First-principles data

r2SCAN ΔSCF on r2SCAN+rVV10 geometries run on α-cristobalite SiO2(101) with 4.9 single silanols per nm², surface O atom (bonded to Si, and to Mg of the adsorbate; 0.4 Å below the adsorbate-free surface's top heavy atom) beside the adsorbed product of the step Mg-O-H* + HfCl4 → Mg-O-HfCl3* + HCl (earlier: MgCp2 binds at O-H and loses Cp as CpH, then H2O replaces the grafted group's Cp with OH, releasing CpH), coverage 0.61 per nm² (remark: its lab check passed, but had no case like this; the product may have lower forms) finished: binding energy Eb of the oxygen 1s level with respect to the vacuum level of the surface without adsorbates (calibrated to one measured line) = 535.81 eV, binding energy offset of the oxygen 1s photoemission peak from the substrate's own peak = -2.16 eV, initial-state part of BE(O 1s) − BE(substrate O 1s) = -2.01 eV, O 1s XPS shift due to final-state effects, measured from the substrate's own peak = -0.15 eV